Calculated properties

delafossite CuYO2 (space group R-3m) was studied in HSE06+SOC, where its calculated widest gap near the Fermi level equals 4.088 eV and its calculated gap between filled and empty levels equals 4.088 eV. Measurements on CuYO2 (phase not stated) find an optical gap of 3.5 eV.

Within HSE06, the Cd_Zn defect in SnZnAsSb (space group I2_12_12_1) (1/10 substitution) (remark: doubtful: the cell isn't fully relaxed) is found to have a calculated widest gap near the Fermi level of 0.317 eV and a calculated gap between filled and empty levels of 0.317 eV.

Within HSE06+D3(BJ), Y2CBr2 (space group R-3m) is found to have a calculated widest gap near the Fermi level of 1.548 eV and a calculated gap between filled and empty levels of 1.548 eV.

Within HSE06, Ca3GeN3 (space group R-3) (remark: doubtful) is found to have a calculated widest gap near the Fermi level of 1.251 eV.